Computed values

Calculations on D023-ZrGa3 in No. 139 (r2SCAN structure) with HSE06 + Boltzmann transport with a constant relaxation time (remark: the same calculation in r2SCAN missed its lab check on Hall coefficients for a constant mean free path; so anisotropic that a polycrystal's value can lie far from the mean) yield a 295 K ordinary Hall coeff. (low field, B along a, − for electrons, + for holes) of -4.13 ×10⁻¹⁰ m³/C, an ordinary part of the weak-field Hall coefficient at 295 K for H//c (RH < 0 if electron-like) of -2.11 ×10⁻¹⁰ m³/C and an ordinary ⟨RH⟩ (295 K, B → 0, orientation average) of -3.46 ×10⁻¹⁰ m³/C.
With r²SCAN + Boltzmann transport with a constant relaxation time, we obtain for rock salt SnP (r2SCAN structure) (remark: this method missed its lab check on Hall coefficients for a constant mean free path) an ordinary Hall coefficient R0 in the weak-field limit at 295 K (negative for electron-like carriers) of -1.92 ×10⁻¹⁰ m³/C.
Calculations on LuNi4As2 in No. 136 (r2SCAN structure) with r²SCAN+SOC + Boltzmann transport with a constant mean free path (remark: the same calculation in r2SCAN missed its lab check; the mean Hall coefficient's sign depends on the scattering that is assumed; so anisotropic that a polycrystal's value can lie far from the mean) yield a 295 K ordinary Hall coeff. (low field, B along a, − for electrons, + for holes) of -2.74 ×10⁻¹⁰ m³/C, an ordinary part of the weak-field Hall coefficient at 295 K for H//c (RH < 0 if electron-like) of -0.369 ×10⁻¹⁰ m³/C and an ordinary ⟨RH⟩ (295 K, B → 0, orientation average) of -1.95 ×10⁻¹⁰ m³/C.
With LAK + Boltzmann transport with a constant mean free path, we obtain for Hf5Sn4 in P63/mcm (r2SCAN structure) (remark: the same calculation in r2SCAN missed its lab check; so anisotropic that a polycrystal's value can lie far from the mean) a 295 K ordinary Hall coeff. (low field, B along a, − for electrons, + for holes) of 3.87 ×10⁻¹⁰ m³/C, an ordinary part of the weak-field Hall coefficient at 295 K for H//c (RH < 0 if electron-like) of 0.001 ×10⁻¹⁰ m³/C and an ordinary ⟨RH⟩ (295 K, B → 0, orientation average) of 2.58 ×10⁻¹⁰ m³/C.
Calculations on Pd5InP in No. 123 (r2SCAN structure) with PBEsol + Boltzmann transport with a constant mean free path (remark: the same calculation in r2SCAN missed its lab check; a component's sign depends on the scattering that is assumed) yield a 295 K ordinary Hall coeff. (low field, B along a, − for electrons, + for holes) of -2.72 ×10⁻¹⁰ m³/C, an ordinary part of the weak-field Hall coefficient at 295 K for H//c (RH < 0 if electron-like) of 6.67 ×10⁻¹⁰ m³/C and an ordinary ⟨RH⟩ (295 K, B → 0, orientation average) of 0.413 ×10⁻¹⁰ m³/C.
With HSE06 + Boltzmann transport with a constant relaxation time, we obtain for BaNi2Si2 in No. 63 (r2SCAN structure, axes b < a < c) (remark: the same calculation in r2SCAN missed its lab check on Hall coefficients for a constant mean free path; the mean Hall coefficient's sign depends on the scattering that is assumed) a 295 K ordinary Hall coeff. (low field, B along a, − for electrons, + for holes) of 1.83 ×10⁻¹⁰ m³/C, a weak-field ordinary Hall coefficient at 295 K with the magnetic field along the b axis of 7.80 ×10⁻¹⁰ m³/C, an ordinary part of the weak-field Hall coefficient at 295 K for H//c (RH < 0 if electron-like) of -4.94 ×10⁻¹⁰ m³/C and an ordinary ⟨RH⟩ (295 K, B → 0, orientation average) of 1.56 ×10⁻¹⁰ m³/C.
Calculations on PdTeI in P42/mmc (r2SCAN structure) with LAK + Boltzmann transport with a constant mean free path (remark: the same calculation in r2SCAN missed its lab check; without dispersion, so weakly bound layers or chains may lie too far apart; so anisotropic that a polycrystal's value can lie far from the mean; numerically unsure, as it hardly conducts in one direction) yield a 295 K ordinary Hall coeff. (low field, B along a, − for electrons, + for holes) of -4.89 ×10⁻¹⁰ m³/C, an ordinary part of the weak-field Hall coefficient at 295 K for H//c (RH < 0 if electron-like) of -214 ×10⁻¹⁰ m³/C and an ordinary ⟨RH⟩ (295 K, B → 0, orientation average) of -74.5 ×10⁻¹⁰ m³/C.
Calculations on La3Sn7 in No. 65 (r2SCAN structure, axes a < c < b) with r²SCAN+SOC + Boltzmann transport with a constant relaxation time (remark: the same calculation in r2SCAN missed its lab check on Hall coefficients for a constant mean free path) yield a 295 K ordinary Hall coeff. (low field, B along a, − for electrons, + for holes) of 4.03 ×10⁻¹⁰ m³/C, a weak-field ordinary Hall coefficient at 295 K with the magnetic field along the b axis of -4.51 ×10⁻¹⁰ m³/C, an ordinary part of the weak-field Hall coefficient at 295 K for H//c (RH < 0 if electron-like) of 15.3 ×10⁻¹⁰ m³/C and an ordinary ⟨RH⟩ (295 K, B → 0, orientation average) of 4.95 ×10⁻¹⁰ m³/C.
Calculations on CsCl-type ZrRu (r2SCAN structure) with LAK + Boltzmann transport with a constant mean free path (remark: the same calculation in r2SCAN missed its lab check) yield an ordinary Hall coefficient R0 in the weak-field limit at 295 K (negative for electron-like carriers) of 2.70 ×10⁻¹⁰ m³/C.
With r²SCAN + Boltzmann transport with a constant mean free path, we obtain for La3Cu4P4O2 in I4/mmm (r2SCAN structure) (remark: this method missed its lab check; a component's sign depends on the scattering that is assumed; may not be converged; so anisotropic that a polycrystal's value can lie far from the mean) a 295 K ordinary Hall coeff. (low field, B along a, − for electrons, + for holes) of 14.1 ×10⁻¹⁰ m³/C, an ordinary part of the weak-field Hall coefficient at 295 K for H//c (RH < 0 if electron-like) of 3.83 ×10⁻¹⁰ m³/C and an ordinary ⟨RH⟩ (295 K, B → 0, orientation average) of 10.7 ×10⁻¹⁰ m³/C.
With r²SCAN+SOC + Boltzmann transport with a constant relaxation time, we obtain for A15 Nb3Ga in No. 223 (r2SCAN structure) (remark: the same calculation in r2SCAN missed its lab check on Hall coefficients for a constant mean free path; the lattice has imaginary phonons at 295 K in one or more functionals; the mean Hall coefficient's sign depends on the scattering that is assumed) an ordinary Hall coefficient R0 in the weak-field limit at 295 K (negative for electron-like carriers) of 0.796 ×10⁻¹⁰ m³/C.
With LAK + Boltzmann transport with a constant relaxation time, we obtain for CoSb2 in Pnnm (r2SCAN structure, axes c < a < b) (remark: the same calculation in r2SCAN missed its lab check on Hall coefficients for a constant mean free path; a component's sign depends on the scattering that is assumed; so anisotropic that a polycrystal's value can lie far from the mean) a 295 K ordinary Hall coeff. (low field, B along a, − for electrons, + for holes) of -1.22 ×10⁻¹⁰ m³/C, a weak-field ordinary Hall coefficient at 295 K with the magnetic field along the b axis of -1.35 ×10⁻¹⁰ m³/C, an ordinary part of the weak-field Hall coefficient at 295 K for H//c (RH < 0 if electron-like) of 10.2 ×10⁻¹⁰ m³/C and an ordinary ⟨RH⟩ (295 K, B → 0, orientation average) of 2.55 ×10⁻¹⁰ m³/C.
Calculations on ZrNi4P2 in P42/mnm (r2SCAN structure) with r²SCAN + Boltzmann transport with a constant relaxation time (remark: this method missed its lab check on Hall coefficients for a constant mean free path) yield a 295 K ordinary Hall coeff. (low field, B along a, − for electrons, + for holes) of 0.988 ×10⁻¹⁰ m³/C, an ordinary part of the weak-field Hall coefficient at 295 K for H//c (RH < 0 if electron-like) of 2.57 ×10⁻¹⁰ m³/C and an ordinary ⟨RH⟩ (295 K, B → 0, orientation average) of 1.51 ×10⁻¹⁰ m³/C.
Calculations on YPd2O4 in No. 88 (r2SCAN structure) with LAK + Boltzmann transport with a constant mean free path (remark: the same calculation in r2SCAN missed its lab check; the mean Hall coefficient's sign depends on the scattering that is assumed; so anisotropic that a polycrystal's value can lie far from the mean; numerically unsure, as it hardly conducts in one direction) yield a 295 K ordinary Hall coeff. (low field, B along a, − for electrons, + for holes) of -0.038 ×10⁻¹⁰ m³/C, an ordinary part of the weak-field Hall coefficient at 295 K for H//c (RH < 0 if electron-like) of 0.021 ×10⁻¹⁰ m³/C and an ordinary ⟨RH⟩ (295 K, B → 0, orientation average) of -0.018 ×10⁻¹⁰ m³/C.
With r²SCAN+SOC + Boltzmann transport with a constant relaxation time, we obtain for Nb3B3C in No. 63 (r2SCAN structure, axes c < a < b) (remark: the same calculation in r2SCAN missed its lab check on Hall coefficients for a constant mean free path; so anisotropic that a polycrystal's value can lie far from the mean) a 295 K ordinary Hall coeff. (low field, B along a, − for electrons, + for holes) of -6.73 ×10⁻¹⁰ m³/C, a weak-field ordinary Hall coefficient at 295 K with the magnetic field along the b axis of -2.59 ×10⁻¹⁰ m³/C, an ordinary part of the weak-field Hall coefficient at 295 K for H//c (RH < 0 if electron-like) of -4.92 ×10⁻¹⁰ m³/C and an ordinary ⟨RH⟩ (295 K, B → 0, orientation average) of -4.75 ×10⁻¹⁰ m³/C.
With HSE06 + Boltzmann transport with a constant mean free path, we obtain for LuAgSi in No. 189 (r2SCAN structure) (remark: the same calculation in r2SCAN missed its lab check; so anisotropic that a polycrystal's value can lie far from the mean) a 295 K ordinary Hall coeff. (low field, B along a, − for electrons, + for holes) of -48.1 ×10⁻¹⁰ m³/C, an ordinary part of the weak-field Hall coefficient at 295 K for H//c (RH < 0 if electron-like) of 84.2 ×10⁻¹⁰ m³/C and an ordinary ⟨RH⟩ (295 K, B → 0, orientation average) of -3.97 ×10⁻¹⁰ m³/C.
With PBEsol + Boltzmann transport with a constant relaxation time, we obtain for LaRh3Si2 in No. 74 (r2SCAN structure, axes c < a < b) (remark: the same calculation in r2SCAN missed its lab check on Hall coefficients for a constant mean free path; so anisotropic that a polycrystal's value can lie far from the mean) a 295 K ordinary Hall coeff. (low field, B along a, − for electrons, + for holes) of 8.27 ×10⁻¹⁰ m³/C, a weak-field ordinary Hall coefficient at 295 K with the magnetic field along the b axis of 22.6 ×10⁻¹⁰ m³/C, an ordinary part of the weak-field Hall coefficient at 295 K for H//c (RH < 0 if electron-like) of 22.1 ×10⁻¹⁰ m³/C and an ordinary ⟨RH⟩ (295 K, B → 0, orientation average) of 17.7 ×10⁻¹⁰ m³/C.
With LAK + Boltzmann transport with a constant mean free path, we obtain for Zr5Sb3S in P63/mcm (r2SCAN structure) (remark: the same calculation in r2SCAN missed its lab check; a component's sign depends on the scattering that is assumed; so anisotropic that a polycrystal's value can lie far from the mean) a 295 K ordinary Hall coeff. (low field, B along a, − for electrons, + for holes) of 2.32 ×10⁻¹⁰ m³/C, an ordinary part of the weak-field Hall coefficient at 295 K for H//c (RH < 0 if electron-like) of 17.9 ×10⁻¹⁰ m³/C and an ordinary ⟨RH⟩ (295 K, B → 0, orientation average) of 7.52 ×10⁻¹⁰ m³/C.
Calculations on FeSi-type AuBe (r2SCAN structure) with PBEsol + Boltzmann transport with a constant relaxation time (remark: the same calculation in r2SCAN missed its lab check on Hall coefficients for a constant mean free path; the mean Hall coefficient's sign depends on the scattering that is assumed) yield an ordinary Hall coefficient R0 in the weak-field limit at 295 K (negative for electron-like carriers) of 0.051 ×10⁻¹⁰ m³/C.
Calculations on ScAgGe in P-62m (r2SCAN structure) with LAK + Boltzmann transport with a constant relaxation time (remark: the same calculation in r2SCAN missed its lab check on Hall coefficients for a constant mean free path; the mean Hall coefficient's sign depends on the scattering that is assumed; so anisotropic that a polycrystal's value can lie far from the mean) yield a 295 K ordinary Hall coeff. (low field, B along a, − for electrons, + for holes) of -16.2 ×10⁻¹⁰ m³/C, an ordinary part of the weak-field Hall coefficient at 295 K for H//c (RH < 0 if electron-like) of 75.4 ×10⁻¹⁰ m³/C and an ordinary ⟨RH⟩ (295 K, B → 0, orientation average) of 14.4 ×10⁻¹⁰ m³/C.
Calculations on antifluorite Rh2As (r2SCAN structure) with r²SCAN+SOC + Boltzmann transport with a constant mean free path (remark: the same calculation in r2SCAN missed its lab check) yield an ordinary Hall coefficient R0 in the weak-field limit at 295 K (negative for electron-like carriers) of 2.77 ×10⁻¹⁰ m³/C.
Calculations on TiSb2 in No. 140 (r2SCAN structure) with HSE06 + Boltzmann transport with a constant relaxation time (remark: the same calculation in r2SCAN missed its lab check on Hall coefficients for a constant mean free path) yield a 295 K ordinary Hall coeff. (low field, B along a, − for electrons, + for holes) of -69.8 ×10⁻¹⁰ m³/C, an ordinary part of the weak-field Hall coefficient at 295 K for H//c (RH < 0 if electron-like) of 37.7 ×10⁻¹⁰ m³/C and an ordinary ⟨RH⟩ (295 K, B → 0, orientation average) of -34.0 ×10⁻¹⁰ m³/C.
With HSE06 + Boltzmann transport with a constant relaxation time, we obtain for beta-PdCu (r2SCAN structure) (remark: the same calculation in r2SCAN missed its lab check on Hall coefficients for a constant mean free path; the mean Hall coefficient's sign depends on the scattering that is assumed) an ordinary Hall coefficient R0 in the weak-field limit at 295 K (negative for electron-like carriers) of -1.20 ×10⁻¹⁰ m³/C.
With HSE06 + Boltzmann transport with a constant mean free path, we obtain for V3B2 in No. 127 (r2SCAN structure) (remark: the same calculation in r2SCAN missed its lab check) a 295 K ordinary Hall coeff. (low field, B along a, − for electrons, + for holes) of 2.42 ×10⁻¹⁰ m³/C, an ordinary part of the weak-field Hall coefficient at 295 K for H//c (RH < 0 if electron-like) of 4.29 ×10⁻¹⁰ m³/C and an ordinary ⟨RH⟩ (295 K, B → 0, orientation average) of 3.04 ×10⁻¹⁰ m³/C.
With PBEsol + Boltzmann transport with a constant relaxation time, we obtain for HfMoP in P-62m (r2SCAN structure) (remark: the same calculation in r2SCAN missed its lab check on Hall coefficients for a constant mean free path; the mean Hall coefficient's sign depends on the scattering that is assumed; so anisotropic that a polycrystal's value can lie far from the mean) a 295 K ordinary Hall coeff. (low field, B along a, − for electrons, + for holes) of 1.64 ×10⁻¹⁰ m³/C, an ordinary part of the weak-field Hall coefficient at 295 K for H//c (RH < 0 if electron-like) of -7.27 ×10⁻¹⁰ m³/C and an ordinary ⟨RH⟩ (295 K, B → 0, orientation average) of -1.33 ×10⁻¹⁰ m³/C.
With r²SCAN+SOC + Boltzmann transport with a constant mean free path, we obtain for Ca3TlN in No. 221 (r2SCAN structure) (remark: the same calculation in r2SCAN missed its lab check; the mean Hall coefficient's sign depends on the scattering that is assumed) an ordinary Hall coefficient R0 in the weak-field limit at 295 K (negative for electron-like carriers) of 0.251 ×10⁻¹⁰ m³/C.
With LAK + Boltzmann transport with a constant relaxation time, we obtain for SrRu2P2 in I4/mmm (r2SCAN structure) (remark: the same calculation in r2SCAN missed its lab check on Hall coefficients for a constant mean free path) a 295 K ordinary Hall coeff. (low field, B along a, − for electrons, + for holes) of 4.46 ×10⁻¹⁰ m³/C, an ordinary part of the weak-field Hall coefficient at 295 K for H//c (RH < 0 if electron-like) of -6.11 ×10⁻¹⁰ m³/C and an ordinary ⟨RH⟩ (295 K, B → 0, orientation average) of 0.933 ×10⁻¹⁰ m³/C.
Calculations on YAlSi in No. 63 (r2SCAN structure, axes a < c < b) with LAK + Boltzmann transport with a constant mean free path (remark: the same calculation in r2SCAN missed its lab check; the mean Hall coefficient's sign depends on the scattering that is assumed; so anisotropic that a polycrystal's value can lie far from the mean) yield a 295 K ordinary Hall coeff. (low field, B along a, − for electrons, + for holes) of -0.601 ×10⁻¹⁰ m³/C, a weak-field ordinary Hall coefficient at 295 K with the magnetic field along the b axis of -0.220 ×10⁻¹⁰ m³/C, an ordinary part of the weak-field Hall coefficient at 295 K for H//c (RH < 0 if electron-like) of 5.58 ×10⁻¹⁰ m³/C and an ordinary ⟨RH⟩ (295 K, B → 0, orientation average) of 1.58 ×10⁻¹⁰ m³/C.
With HSE06 + Boltzmann transport with a constant mean free path, we obtain for CaPtIn in No. 62 (r2SCAN structure, axes b < a < c) (remark: the same calculation in r2SCAN missed its lab check; so anisotropic that a polycrystal's value can lie far from the mean) a 295 K ordinary Hall coeff. (low field, B along a, − for electrons, + for holes) of 3.32 ×10⁻¹⁰ m³/C, a weak-field ordinary Hall coefficient at 295 K with the magnetic field along the b axis of -2.20 ×10⁻¹⁰ m³/C, an ordinary part of the weak-field Hall coefficient at 295 K for H//c (RH < 0 if electron-like) of 2.54 ×10⁻¹⁰ m³/C and an ordinary ⟨RH⟩ (295 K, B → 0, orientation average) of 1.22 ×10⁻¹⁰ m³/C.
With r²SCAN+SOC + Boltzmann transport with a constant relaxation time, we obtain for BaIrIn2 in No. 63 (r2SCAN structure, axes a < c < b) (remark: the same calculation in r2SCAN missed its lab check on Hall coefficients for a constant mean free path; a component's sign depends on the scattering that is assumed; so anisotropic that a polycrystal's value can lie far from the mean) a 295 K ordinary Hall coeff. (low field, B along a, − for electrons, + for holes) of 4.35 ×10⁻¹⁰ m³/C, a weak-field ordinary Hall coefficient at 295 K with the magnetic field along the b axis of 5.47 ×10⁻¹⁰ m³/C, an ordinary part of the weak-field Hall coefficient at 295 K for H//c (RH < 0 if electron-like) of 3.27 ×10⁻¹⁰ m³/C and an ordinary ⟨RH⟩ (295 K, B → 0, orientation average) of 4.36 ×10⁻¹⁰ m³/C.
Calculations on ZrRhSn in P-62m (r2SCAN structure) with r²SCAN+SOC + Boltzmann transport with a constant relaxation time (remark: the same calculation in r2SCAN missed its lab check on Hall coefficients for a constant mean free path; so anisotropic that a polycrystal's value can lie far from the mean) yield a 295 K ordinary Hall coeff. (low field, B along a, − for electrons, + for holes) of 11.1 ×10⁻¹⁰ m³/C, an ordinary part of the weak-field Hall coefficient at 295 K for H//c (RH < 0 if electron-like) of 24.1 ×10⁻¹⁰ m³/C and an ordinary ⟨RH⟩ (295 K, B → 0, orientation average) of 15.4 ×10⁻¹⁰ m³/C.
Calculations on LaAu in No. 63 (r2SCAN structure, axes a < c < b) with HSE06 + Boltzmann transport with a constant mean free path (remark: the same calculation in r2SCAN missed its lab check; the mean Hall coefficient's sign depends on the scattering that is assumed) yield a 295 K ordinary Hall coeff. (low field, B along a, − for electrons, + for holes) of -1.08 ×10⁻¹⁰ m³/C, a weak-field ordinary Hall coefficient at 295 K with the magnetic field along the b axis of -1.30 ×10⁻¹⁰ m³/C, an ordinary part of the weak-field Hall coefficient at 295 K for H//c (RH < 0 if electron-like) of 1.36 ×10⁻¹⁰ m³/C and an ordinary ⟨RH⟩ (295 K, B → 0, orientation average) of -0.343 ×10⁻¹⁰ m³/C.